Simulation summary

Compound; Space group; System; expt.; Method; Remark; Result
Al3BC; P63/mmc; (10-10) slab; -; the study of adsorption in HSE06+D4 (starting from r²SCAN's structures); at this coverage; ΔE_ads of H (HSE06-D4) -0.21 eV
magnesium zinc sulfide (MgZn3S4); P-43m; -; -; r²SCAN+rVV10; -; formation energy from the elements -1.13 eV atom⁻¹
CrB-type YbSi; Cmcm; -; density 8.169 g/cm³ (X-ray); DFT-r2SCAN; -; "ρ_calc 7.67 g/cm^3; formation energy ΔEcp relative to the most competing phases -41 meV atom⁻¹; E_coh 4.08 eV atom⁻¹; DOS at EF 0.99 per eV per atom"
bismuth manganese scandium oxide (Bi4Mn3ScO12); C2; -; -; DFT-r2SCAN; the magnetic order is undecided; net magnetization 0.60 Bohr magnetons per atom
orthorhombic perovskite magnesium titanate; -; -; -; TASK; -; calculated offset of the lowest direct gap above the band gap from the TASK meta-GGA 0.00 eV
titanium monosulfide; P63/mmc; -; density 4.46 g/cm³ (hexagonal, theoretical density); DFT-r2SCAN; -; "ρ_calc 4.48 g/cm^3; formation energy ΔEcp relative to the most competing phases 65 meV atom⁻¹; E_coh 5.40 eV atom⁻¹; DOS at EF 0.71 per eV per atom"
sodium zinc oxide (Na2ZnO2); P21/c; -; -; DFT-r2SCAN; -; cell volume per atom 13.1 Å³/atom
Ti13O22; P-1; -; -; DFT-r2SCAN; -; "ρ_calc 4.34 g/cm^3; formation energy ΔEcp relative to the most competing phases 4 meV atom⁻¹; E_coh 6.76 eV atom⁻¹; DOS at EF 0.33 per eV per atom"
In2GeSe; I-42d; -; -; DFT-PBEsol; -; "ρ_calc 5.40 g/cm^3; formation energy ΔEcp relative to the most competing phases 47 meV atom⁻¹; DOS at EF 0.00 per eV per atom"
Cs8Hg7TiH8F48; Cm; -; -; DFT-r2SCAN; -; "modulus of rigidity 7 GPa; modulus of elasticity 19 GPa"
B20 RhGe; P213; (100) surface; -; DFT-r2SCAN; -; surface energy γ 1.32 J m-2
thallium molybdate; C2; -; -; DFT-r2SCAN; -; bulk modulus B0 23 GPa
aluminum monoselenide; R3m; start: r²SCAN; -; GW (G₀W₀@r²SCAN); -; calculated VBM–CBM gap 3.07 eV
Hf3Ru4In intermetallic; R-3m; (11-23) slab; -; DFT-r2SCAN; -; surface energy γ 2.50 J m-2
tantalum rhodium silicide (TaRhSi); Pnma; (001) slab; -; r²SCAN+rVV10; -; work function 4.43 eV
Ta3Nb5 intermetallic; P4/mmm; -; -; DFT-r2SCAN; -; "surface energy of the most stable facet and termination 2.19 J m-2; electron work function for the energetically most favorable surface orientation and termination 4.59 eV"
Fe3InSn2; P6/mmm; -; -; DFT-r2SCAN; -; mean formation energy of a set of vacancies 1.49 eV
PbO2; Pnma; (101) surface; -; DFT-r2SCAN; -; surface energy γ 0.52 J m-2
calcium iron rhenium oxide (Ca3Fe2Re2O12); P1; -; -; r²SCAN+U; -; cell volume per atom 11.9 Å³/atom
BaCrReO6; P312; -; -; DFT-r2SCAN; -; "largest local moment 2.31 Bohr magnetons; saturation magnetic polarisation Js 0.00 T; energy advantage of parallel spin alignment over the best alternative arrangement -6 meV per magnetic atom"
titanium nitride (Ti32N33); P-43m; NSP calculation; -; DFT-r2SCAN; -; formation energy from the elements -1.84 eV atom⁻¹
NdAgSn intermetallic; P63mc; (10-13) slab; -; r²SCAN+rVV10; -; surface energy γ 1.28 J m-2
barium lutetium aluminum oxide (Ba7LuAl16O32); P1; -; -; DFT-r2SCAN; -; "ρ_calc 4.18 g/cm^3; formation energy ΔEcp relative to the most competing phases 52 meV atom⁻¹; E_coh 6.26 eV atom⁻¹"
Ti2CN; R-3m; dilute Hf solute; -; DFT-r2SCAN; -; "enthalpy of solution of Hf -1.79 eV; Hf solution enthalpy at saturation 0.43 eV; Hf impurity relaxation volume Ω_rel 5.2 Å^3"